Computed values

Q: What does PBEsol + Landauer transport give for the Σ57 (227)[1-10] symmetric tilt grain boundary in bcc Mo (remark: the same calculation in r2SCAN missed its lab check)?
A: The specific resistance is 0.860 fΩ m², the mean electron reflection probability is 52.1 % and the Landauer conductance per area is 0.6058 ×10¹⁵ S/m².

Q: What does DFT (r2SCAN) give for an H atom (neighbours Zn at 1.67 Å (which has 4 O), In at 1.91 Å (5 O); nearest O at 2.31 and 2.31 Å) with the most spin in its sphere at interstitial H (charge 0; as H on metal; nearest metals Zn at 1.7 Å, In at 1.9 Å, Ga at 2.8 Å, Zn at 2.8 Å and In at 2.9 Å) in amorphous InGaZnO4 (remark: a learned potential made the glass; the structure isn't a minimum in HSE06; this form is never the stable one in HSE06)?
A: The net s spin on the atom (in its PAW sphere) is 0.152 electrons.